DFT results

Crystal & Symmetry & Case & Method & Remark & IP [eV] \\
\hline
tetragonal ScYN2 (001) & I41/amd, #141 & 11.6 Å film & MS2 & - & 3.33 \\
cubic Ra2Si (111) & Fm-3m, #225 & 9.3 Å film & HSE06 hybrid DFT & - & 2.11 \\
Al5P2Sb3 & Imm2 & (100) surface, 4.2 Å film & HSE06 hybrid DFT & - & 5.91 \\
Ba2Ti3Se8 & C2/m & (110) surface, 19.8 Å film & DFT (PBEsol) & - & 4.42 \\
Pt2SSe3 & - & two-dimensional crystal & r2SCAN meta-GGA & doubtful & 6.19 \\
orthorhombic Sc2O2ClBr & Pmm2, #25 & two-dimensional crystal, 2 layers & HISS & doubtful & 8.68 \\
orthorhombic Hg2SeTe (100) & Pmn21, #31 & 13.4 Å film & DFT (PBEsol) & - & 5.01 \\
triclinic Ba2Se3 (010) & P-1, #2 & 14.7 Å film & HSE06 hybrid DFT & - & 3.97 \\
BiSb3Se4Te2 & Cm & sheet, 3 layers & DFT-LDA & doubtful & 5.60 \\
tetragonal CdK2GeO4 (100) & I-4, #82 & 14.7 Å film & HISS & - & 7.28 \\
tetragonal RbCaCl3 (rubidium calcium chloride) & P4/mbm, #127 & (101) surface, 6.5 Å film & DFT-LDA & - & 5.82 \\
rhombohedral TiLu2MgO6 (11-20) & R-3, #148 & 8.1 Å film & DFT (PBEsol) & - & 6.13 \\
InGa2PSb2 & Cm & (010) surface, 4.2 Å film & r2SCAN meta-GGA & - & 5.20 \\
monoclinic BiCaS2Cl (100) & C2/m, #12 & 19.7 Å film & HSE06 hybrid DFT & - & 5.85 \\
stibnite Sb2S3 & Pnma & sheet, 1 layer & rev-vdW-DF2 & - & 5.61 \\
orthorhombic HgBeS2 (010) & Pmn21, #31 & 22.9 Å film & DFT-LDA & - & 5.70 \\
tetragonal NbNaK2Se4 (100) & I-42m, #121 & 12.0 Å film & TASK & - & 5.91 \\
tetragonal BiCa2F (100) & P4/nmm, #129 & 11.6 Å film & r2SCAN+D3(BJ)-ATM+SOC & - & 2.84 \\
BSe (boron monoselenide) & - & two-dimensional crystal & HISS & - & 6.60 \\
Pb2SSe & I41/amd & (110) surface, 8.5 Å film & HSE06 hybrid DFT & - & 4.97 \\
orthorhombic Mg2GeO4 (magnesium orthogermanate) & Pbam, #55 & (010) surface, 9.0 Å film & DFT (PBEsol) & - & 6.48 \\
Hf3PtS8 & P2/m & sheet, 1 layer & TASK & - & 6.66 \\
rhombohedral Cd4NaP3 (11-20) & R-3m, #166 & 8.6 Å film & HSE06 hybrid DFT & - & 4.96 \\
monoclinic Mg3S2Se (010) & Cc, #9 & 12.2 Å film & DFT (PBEsol) & - & 6.38 \\